Relaxed structures from a DFT study of an ordered alloy with Te on 1 of 16 Cu sites in Cu (Fm-3m); neutral Cu15Te cell of symmetry Im-3m, in tension along [110]

They can include metastable forms, forms that only their symmetry keeps from distorting, and reference structures, such as a clean host or a free molecule. Many lattices were held, and may come from another functional.

The crystal with its guest (Cu15Te), relaxed in r2SCAN with the lattice free:
{"group": "Im-3m", "cell": {"a": 7.319}, "sites": [["Cu", "6b", 0, 0, 0.5], ["Cu", "24h", 0, 0.2585, 0.2585], ["Te", "2a", 0, 0, 0]]}

The crystal with its guest (Cu15Te), relaxed in r2SCAN with its tensile strain held at 1% and its other strains free:
{"group": "Fmmm", "cell": {"a": 7.252, "b": 10.366, "c": 10.454}, "sites": [["Cu", "4b", 0, 0, 0.5], ["Cu", "8c", 0, 0.25, 0.25], ["Cu", "8h", 0, 0.2418, 0.5], ["Cu", "8i", 0, 0, 0.258], ["Cu", "32p", 0.2413, 0.1292, 0.3704], ["Te", "4a", 0, 0, 0]]}

The crystal with its guest (Cu15Te), relaxed in r2SCAN with its tensile strain held at 2.5% and its other strains free:
{"group": "Fmmm", "cell": {"a": 7.154, "b": 10.393, "c": 10.609}, "sites": [["Cu", "4b", 0, 0, 0.5], ["Cu", "8c", 0, 0.25, 0.25], ["Cu", "8h", 0, 0.2423, 0.5], ["Cu", "8i", 0, 0, 0.2573], ["Cu", "32p", 0.241, 0.1292, 0.3699], ["Te", "4a", 0, 0, 0]]}

The crystal with its guest (Cu15Te), relaxed in r2SCAN with its tensile strain held at 5% and its other strains free:
{"group": "Fmmm", "cell": {"a": 6.968, "b": 10.456, "c": 10.868}, "sites": [["Cu", "4b", 0, 0, 0.5], ["Cu", "8c", 0, 0.25, 0.25], ["Cu", "8h", 0, 0.2433, 0.5], ["Cu", "8i", 0, 0, 0.2553], ["Cu", "32p", 0.24, 0.1291, 0.3691], ["Te", "4a", 0, 0, 0]]}

The crystal with its guest (Cu15Te), relaxed in r2SCAN with its tensile strain held at 10% and its other strains free:
{"group": "Fmmm", "cell": {"a": 6.566, "b": 10.616, "c": 11.385}, "sites": [["Cu", "4b", 0, 0, 0.5], ["Cu", "8c", 0, 0.25, 0.25], ["Cu", "8h", 0, 0.2458, 0.5], ["Cu", "8i", 0, 0, 0.2504], ["Cu", "32p", 0.2364, 0.1289, 0.3684], ["Te", "4a", 0, 0, 0]]}

The crystal with its guest (Cu15Te), relaxed in r2SCAN with its tensile strain held at 6.25% and its other strains free:
{"group": "Fmmm", "cell": {"a": 6.87, "b": 10.492, "c": 10.997}, "sites": [["Cu", "4b", 0, 0, 0.5], ["Cu", "8c", 0, 0.25, 0.25], ["Cu", "8h", 0, 0.2439, 0.5], ["Cu", "8i", 0, 0, 0.2542], ["Cu", "32p", 0.2392, 0.129, 0.3689], ["Te", "4a", 0, 0, 0]]}

The crystal with its guest (Cu15Te), relaxed in r2SCAN with its tensile strain held at 8.75% and its other strains free:
{"group": "Fmmm", "cell": {"a": 6.671, "b": 10.57, "c": 11.256}, "sites": [["Cu", "4b", 0, 0, 0.5], ["Cu", "8c", 0, 0.25, 0.25], ["Cu", "8h", 0, 0.2451, 0.5], ["Cu", "8i", 0, 0, 0.2517], ["Cu", "32p", 0.2375, 0.1289, 0.3685], ["Te", "4a", 0, 0, 0]]}

The crystal with its guest (Cu15Te), relaxed in r2SCAN with its tensile strain held at 7.5% and its other strains free:
{"group": "Fmmm", "cell": {"a": 6.77, "b": 10.53, "c": 11.126}, "sites": [["Cu", "4b", 0, 0, 0.5], ["Cu", "8c", 0, 0.25, 0.25], ["Cu", "8h", 0, 0.2445, 0.5], ["Cu", "8i", 0, 0, 0.2529], ["Cu", "32p", 0.2384, 0.129, 0.3687], ["Te", "4a", 0, 0, 0]]}

The crystal with its guest (Cu15Te), relaxed in PBEsol with the lattice free:
{"group": "Im-3m", "cell": {"a": 7.286}, "sites": [["Cu", "6b", 0, 0, 0.5], ["Cu", "24h", 0, 0.2578, 0.2578], ["Te", "2a", 0, 0, 0]]}

The crystal with its guest (Cu15Te), relaxed in PBEsol with its tensile strain held at 1% and its other strains free:
{"group": "Fmmm", "cell": {"a": 7.223, "b": 10.318, "c": 10.407}, "sites": [["Cu", "4b", 0, 0, 0.5], ["Cu", "8c", 0, 0.25, 0.25], ["Cu", "8h", 0, 0.2424, 0.5], ["Cu", "8i", 0, 0, 0.2574], ["Cu", "32p", 0.242, 0.1289, 0.3708], ["Te", "4a", 0, 0, 0]]}

The crystal with its guest (Cu15Te), relaxed in PBEsol with its tensile strain held at 2.5% and its other strains free:
{"group": "Fmmm", "cell": {"a": 7.125, "b": 10.344, "c": 10.561}, "sites": [["Cu", "4b", 0, 0, 0.5], ["Cu", "8c", 0, 0.25, 0.25], ["Cu", "8h", 0, 0.2429, 0.5], ["Cu", "8i", 0, 0, 0.2567], ["Cu", "32p", 0.2417, 0.1288, 0.3703], ["Te", "4a", 0, 0, 0]]}

The crystal with its guest (Cu15Te), relaxed in PBEsol with its tensile strain held at 5% and its other strains free:
{"group": "Fmmm", "cell": {"a": 6.946, "b": 10.399, "c": 10.819}, "sites": [["Cu", "4b", 0, 0, 0.5], ["Cu", "8c", 0, 0.25, 0.25], ["Cu", "8h", 0, 0.2436, 0.5], ["Cu", "8i", 0, 0, 0.2549], ["Cu", "32p", 0.2408, 0.1288, 0.3696], ["Te", "4a", 0, 0, 0]]}

The crystal with its guest (Cu15Te), relaxed in PBEsol with its tensile strain held at 6.25% and its other strains free:
{"group": "Fmmm", "cell": {"a": 6.851, "b": 10.434, "c": 10.948}, "sites": [["Cu", "4b", 0, 0, 0.5], ["Cu", "8c", 0, 0.25, 0.25], ["Cu", "8h", 0, 0.2442, 0.5], ["Cu", "8i", 0, 0, 0.2539], ["Cu", "32p", 0.2402, 0.1287, 0.3693], ["Te", "4a", 0, 0, 0]]}

The crystal with its guest (Cu15Te), relaxed in PBEsol with its tensile strain held at 10% and its other strains free:
{"group": "Fmmm", "cell": {"a": 6.556, "b": 10.544, "c": 11.334}, "sites": [["Cu", "4b", 0, 0, 0.5], ["Cu", "8c", 0, 0.25, 0.25], ["Cu", "8h", 0, 0.2459, 0.5], ["Cu", "8i", 0, 0, 0.2504], ["Cu", "32p", 0.2377, 0.1286, 0.3687], ["Te", "4a", 0, 0, 0]]}

The crystal with its guest (Cu15Te), relaxed in PBEsol with its tensile strain held at 8.75% and its other strains free:
{"group": "Fmmm", "cell": {"a": 6.654, "b": 10.502, "c": 11.205}, "sites": [["Cu", "4b", 0, 0, 0.5], ["Cu", "8c", 0, 0.25, 0.25], ["Cu", "8h", 0, 0.2453, 0.5], ["Cu", "8i", 0, 0, 0.2514], ["Cu", "32p", 0.2385, 0.1287, 0.3688], ["Te", "4a", 0, 0, 0]]}

The crystal with its guest (Cu15Te), relaxed in PBEsol with its tensile strain held at 7.5% and its other strains free:
{"group": "Fmmm", "cell": {"a": 6.755, "b": 10.467, "c": 11.076}, "sites": [["Cu", "4b", 0, 0, 0.5], ["Cu", "8c", 0, 0.25, 0.25], ["Cu", "8h", 0, 0.2448, 0.5], ["Cu", "8i", 0, 0, 0.2526], ["Cu", "32p", 0.2394, 0.1287, 0.369], ["Te", "4a", 0, 0, 0]]}

The crystal with its guest (Cu15Te), relaxed in RPBE with the lattice free:
{"group": "Im-3m", "cell": {"a": 7.514}, "sites": [["Cu", "6b", 0, 0, 0.5], ["Cu", "24h", 0, 0.2583, 0.2583], ["Te", "2a", 0, 0, 0]]}

The crystal with its guest (Cu15Te), relaxed in RPBE with its tensile strain held at 1% and its other strains free:
{"group": "Fmmm", "cell": {"a": 7.452, "b": 10.637, "c": 10.733}, "sites": [["Cu", "4b", 0, 0, 0.5], ["Cu", "8c", 0, 0.25, 0.25], ["Cu", "8h", 0, 0.2419, 0.5], ["Cu", "8i", 0, 0, 0.258], ["Cu", "32p", 0.2416, 0.1291, 0.3705], ["Te", "4a", 0, 0, 0]]}

The crystal with its guest (Cu15Te), relaxed in RPBE with its tensile strain held at 2.5% and its other strains free:
{"group": "Fmmm", "cell": {"a": 7.354, "b": 10.664, "c": 10.893}, "sites": [["Cu", "4b", 0, 0, 0.5], ["Cu", "8c", 0, 0.25, 0.25], ["Cu", "8h", 0, 0.2423, 0.5], ["Cu", "8i", 0, 0, 0.2573], ["Cu", "32p", 0.2414, 0.129, 0.37], ["Te", "4a", 0, 0, 0]]}

The crystal with its guest (Cu15Te), relaxed in RPBE with its tensile strain held at 5% and its other strains free:
{"group": "Fmmm", "cell": {"a": 7.176, "b": 10.714, "c": 11.158}, "sites": [["Cu", "4b", 0, 0, 0.5], ["Cu", "8c", 0, 0.25, 0.25], ["Cu", "8h", 0, 0.243, 0.5], ["Cu", "8i", 0, 0, 0.2557], ["Cu", "32p", 0.2406, 0.129, 0.3692], ["Te", "4a", 0, 0, 0]]}

The crystal with its guest (Cu15Te), relaxed in RPBE with its tensile strain held at 10% and its other strains free:
{"group": "Fmmm", "cell": {"a": 6.785, "b": 10.854, "c": 11.69}, "sites": [["Cu", "4b", 0, 0, 0.5], ["Cu", "8c", 0, 0.25, 0.25], ["Cu", "8h", 0, 0.2449, 0.5], ["Cu", "8i", 0, 0, 0.2513], ["Cu", "32p", 0.2377, 0.1288, 0.3683], ["Te", "4a", 0, 0, 0]]}

The crystal with its guest (Cu15Te), relaxed in RPBE with its tensile strain held at 6.25% and its other strains free:
{"group": "Fmmm", "cell": {"a": 7.083, "b": 10.744, "c": 11.291}, "sites": [["Cu", "4b", 0, 0, 0.5], ["Cu", "8c", 0, 0.25, 0.25], ["Cu", "8h", 0, 0.2434, 0.5], ["Cu", "8i", 0, 0, 0.2547], ["Cu", "32p", 0.24, 0.1289, 0.3689], ["Te", "4a", 0, 0, 0]]}

The crystal with its guest (Cu15Te), relaxed in RPBE with its tensile strain held at 8.75% and its other strains free:
{"group": "Fmmm", "cell": {"a": 6.887, "b": 10.816, "c": 11.557}, "sites": [["Cu", "4b", 0, 0, 0.5], ["Cu", "8c", 0, 0.25, 0.25], ["Cu", "8h", 0, 0.2444, 0.5], ["Cu", "8i", 0, 0, 0.2524], ["Cu", "32p", 0.2386, 0.1289, 0.3684], ["Te", "4a", 0, 0, 0]]}

The crystal with its guest (Cu15Te), relaxed in RPBE with its tensile strain held at 7.5% and its other strains free:
{"group": "Fmmm", "cell": {"a": 6.985, "b": 10.779, "c": 11.424}, "sites": [["Cu", "4b", 0, 0, 0.5], ["Cu", "8c", 0, 0.25, 0.25], ["Cu", "8h", 0, 0.244, 0.5], ["Cu", "8i", 0, 0, 0.2535], ["Cu", "32p", 0.2393, 0.1289, 0.3686], ["Te", "4a", 0, 0, 0]]}
